First-principles data

1. ZnBeO2 in P4_12_12: G0W0 from r2SCAN (with r2SCAN's spin-orbit coupling added) computed difference between the direct and fundamental band gaps (G0W0+SOC) 0.00 eV
2. LiRhPd3Zn3(11-23) surface in R-3m: DFT-r2SCAN γ_surf 1.68 J/m²
3. CaAl4 in I4/mmm, (103) surface: DFT-r2SCAN electron work function 4.20 eV
4. Nb2Ga2GeSi(001) surface in Pm: RPBE oxygen adsorption energy calculated with the RPBE functional -0.03 eV
5. GdCu11(PO4)4 in Pm: DFT-HSE06 computed direct band gap 0.13 eV
6. Hf5Sn3 in P63/mcm, (10-11) surface: DFT-r2SCAN electron work function 3.75 eV
7. KCuTeO5 in P2_1/m: r2SCAN+rVV10 density 4.29 g/cc, energy above the lowest-energy combination of other phases 4 meV atom⁻¹, E_coh per atom 3.92 eV/atom
8. Ca6Zn2As2Se5 in R-3m, compare: mixture: LDA against the same mixture relaxed again E(compound) − E(competing-phase mixture) in DFT-LDA 0.0 meV atom⁻¹
9. CaTi2O4 in Cmcm: DFT-r2SCAN bulk modulus K 195 GPa
10. MgInO2 in R-3m: r2SCAN+U magnetic moment per atom 0.00 μB per atom
11. MgGa2N2 in P6_3/mmc: DFT-r2SCAN V/N 11.6 A^3/atom
12. La3Tl2 in P4/mbm: DFT-r2SCAN (remark: the magnetic order is undecided) highest magnetic moment on any atom 0.07 Bohr magnetons, magnetisation μ_0M 0.04 T, abs(P(E_F)) 25 %, energy gain of the FM state over the most stable alternative spin configuration 3 meV per magnetic atom
13. Ti2Pt3AuAl14 in Amm2, He interstitial (He_i): DFT-r2SCAN Δμ_tot of the cell upon incorporation of a single He atom 0.00 Bohr magnetons
14. Zn8FeGa3O9N3 in P1: DFT-r2SCAN formation energy from the elements -1.33 eV/atom
15. Ta32GaSe7(001) surface in P4mm, slab: large: RPBE hydrogen adsorption energy calculated with the RPBE functional 0.13 eV, nitrogen adsorption energy calculated with the RPBE functional 0.67 eV, ΔE_H* − ΔE_N* (RPBE) -0.54 eV
16. ScCuGe(20-21) surface in P-62m: DFT-r2SCAN γ_surf 1.52 J/m²